Calculated properties

Task: estimate the DFT-r2SCAN result for Cd4S3O [P-43m] (remark: doubtful: it includes the strain energy of another functional's geometry).
Answer: alloy formation enthalpy from the F-43m parent compounds CdO and CdS 40.91 meV/atom